| crystal | symmetry | method | formation energy from the elements [eV per atom] |
|---|---|---|---|
| Ti2ZnPb | P4/mmm | DFT-r2SCAN | -0.13 |
| K2AuBr4 | P4/mmm | MACE-MPA-0 (machine-learned potential) | -1.24 |
| Au5GeSb | P4/mmm | vdW-DF2 | 0.06 |
| InAlAsBi | P-4m2 | PET-MAD-S 1.6 (machine-learned potential) | -0.21 |
| Sb2SSeTe | P21/m | PET-OMat-S+D3(BJ) (machine-learned potential) | -0.25 |
| In2GaPAs2 | P3m1 | DFT-PBEsol | -0.22 |
| SrCaAuAg | F-43m | DFT (LDA) | -0.51 |
| Ge2SeTe | I-42d | PET-OMat-S (machine-learned potential) | 0.07 |